Simulation summary

cyclo-C(CH2CH3)(O)CHCHCHCH adsorbed on Ru(0001)
functional: rev-vdW-DF2
remark: this method missed its lab check
formation energy (gas-phase references: CH4, H2O, H2): 5.37 eV

SiHOH/Mo5Si3(110) (Si-terminated)
functional: r2SCAN+rVV10//rev-vdW-DF2
remark: the same calculation in rev-vdW-DF2 missed its lab check
formation energy (gas-phase references: H2O, SiH4, H2): -1.66 eV

MoF2 on C-precovered Mo(110) (10.7 C/nm²), 1.12 nm² cell
functional: RPBE//rev-vdW-DF2
remark: the same calculation in rev-vdW-DF2 missed its lab check on clean surfaces; the surface itself rearranges; the layer rearranges into a higher form than its reference, and a lower one may exist; the layer has a lower arrangement that the search missed; may include a further rebuilding of the surface
reaction energy of formation from solid molybdenum, gaseous HF and gaseous H2: -3.49 eV
weakening of adsorption relative to the clean surface (positive if weaker): -2.07 eV

interstitial H atom in the vicinity of the a-SiO2/a-InGaZnO4 interface, 6.0 Å into the amorphous InGaZnO4 from interface 2, bonded to 1 O at charge +1, bonded to 1 In + 1 Zn at charge -1, Fermi level at the VBM of amorphous InGaZnO4, against H2 molecules
functional: HSE
remark: one site in one model; not converged with the cell's size; not checked against measurements
defect formation energy in charge state -1: 4.10 eV

CH2 adsorbate on Ni-terminated δ-Ni2Si(100) (lattice axes b < a < c)
functional: rev-vdW-DF2
remark: this method missed its lab check
formation energy (reference species: CH4(g), H2(g)): 1.02 eV

AlH(acac) adsorbed on Al-terminated RuAl(100), acac: acetylacetonate
functional: optB88-vdW//rev-vdW-DF2
remark: the same calculation in rev-vdW-DF2 missed its lab check
formation energy referenced to solid Al and gas-phase CH4, H2O and H2: 1.33 eV

interstitial O2 in amorphous Ga-Zn-O (Ga:Zn = 1:5), at a site beside a void where it rests at charge 0 as a triplet O2 molecule, with O bonded to no metal, and O bonded to Zn at 2.46 Å, Fermi level at the conduction band minimum, against O2 gas
functional: HISS
remark: a learned potential made the glass; not checked against measurements, and a related check on crystals missed; without dispersion; one site in one model
formation energy in charge state 0: 0.69 eV

SiCl2SiCl3 adsorbed on Si-terminated CoSi2(111) precovered with 2.7 Co per nm², 1.12 nm² cell
functional: optB88-vdW//rev-vdW-DF2
remark: the same calculation in rev-vdW-DF2 missed its lab check on clean surfaces; an adsorbate has partly split
formation energy (gas-phase references: HCl, SiH4, H2): -6.55 eV
weakening of adsorption relative to the clean surface (positive if weaker): -1.16 eV

O2 interstitial in amorphous InGaZnO4 with a low mass density of 5.53 g cm⁻³, at a site beside a void where it rests at charge 0 as a triplet O2 molecule, with O bonded to no metal, and O bonded to Zn at 2.28 Å, Fermi level at the conduction band minimum, against O2 gas
functional: HISS
remark: a learned potential made the glass; not checked against measurements, and a related check on crystals missed; without dispersion; one site in one model
formation energy in charge state 0: 0.54 eV
formation energy in charge state -1: -0.77 eV
formation energy in charge state -2: -1.22 eV

atomic Ni adsorbed on Al/Ni-terminated NiAl(110) precovered with 12.8 Al per nm², 0.94 nm² cell
functional: optB88-vdW//rev-vdW-DF2
remark: the same calculation in rev-vdW-DF2 missed its lab check on clean surfaces
formation energy with solid elemental Ni as reference: -1.05 eV
weakening of adsorption relative to the clean surface (positive if weaker): -1.96 eV

interstitial H at the interface between SiO2 and Si0.5Ge0.5(001) strained to the Si lattice, 0.4 Å into the amorphous SiO2 from interface 1, bonded to 1 Si at charge +1, bonded to 1 Si at charge -1, Fermi level at the VBM of Si0.5Ge0.5, against H2 molecules
functional: HISS
remark: one site in one model; not checked against measurements
defect formation energy in charge state +1: -0.26 eV

atomic O adsorbed on Ir(211) precovered with 3.7 O per nm², 1.09 nm² cell
functional: optB88-vdW//rev-vdW-DF2
remark: the same calculation in rev-vdW-DF2 missed its lab check on clean surfaces
formation energy (reference species: H2O(g), H2(g)): 0.79 eV
weakening of adsorption relative to the clean surface (positive if weaker): 1.05 eV